formula; space group; theory; result
Ba5Bi3; P63/mcm; r2SCAN+rVV10, quasi-harmonic to first order; "(∂P/∂T)_V at 300 K (r2SCAN) 1.39 MPa/K; average Grüneisen parameter at 300 K (r2SCAN) 1.50; r²SCAN orientation-averaged coefficient of linear thermal expansion at 300 K 18.8 ppm/K"
hexagonal K3Bi; P63/mmc; r2SCAN+rVV10, quasi-harmonic to first order; "(∂P/∂T)_V at 300 K (r2SCAN) 0.97 MPa/K; average Grüneisen parameter at 300 K (r2SCAN) 1.05; r²SCAN orientation-averaged coefficient of linear thermal expansion at 300 K 26.4 ppm/K"
silver tin diselenide; R-3m; r2SCAN+rVV10, quasi-harmonic to first order; "(∂P/∂T)_V at 300 K (r2SCAN) 3.92 MPa/K; average Grüneisen parameter at 300 K (r2SCAN) 2.19; r²SCAN orientation-averaged coefficient of linear thermal expansion at 300 K 18.8 ppm/K"
Th4Bi3; I-43d; r2SCAN+rVV10, quasi-harmonic to first order; "(∂P/∂T)_V at 300 K (r2SCAN) 1.81 MPa/K; r2SCAN mean Grüneisen constant at 300 K including London dispersion 1.40; orientationally averaged coefficient of linear thermal expansion α at 300 K from r2SCAN with van der Waals interactions 8.1 ppm/K"
Sc4Bi3; I-43d; r2SCAN+rVV10, quasi-harmonic to first order; "(∂P/∂T)_V at 300 K (r2SCAN) 2.88 MPa/K; r2SCAN mean Grüneisen constant at 300 K including London dispersion 1.78; orientationally averaged coefficient of linear thermal expansion α at 300 K from r2SCAN with van der Waals interactions 14.2 ppm/K"
Li3YBi2; P-3m1; r2SCAN+rVV10, quasi-harmonic to first order; "(∂P/∂T)_V at 300 K (r2SCAN) 2.58 MPa/K; average Grüneisen parameter at 300 K (r2SCAN) 1.54; r²SCAN orientation-averaged coefficient of linear thermal expansion at 300 K 20.7 ppm/K"
LaLuAl4; R-3m; r2SCAN+rVV10, quasi-harmonic to first order; "(∂P/∂T)_V at 300 K (r2SCAN) 2.66 MPa/K; r2SCAN mean Grüneisen constant at 300 K including London dispersion 1.42; orientationally averaged coefficient of linear thermal expansion α at 300 K from r2SCAN with van der Waals interactions 11.24 ppm/K"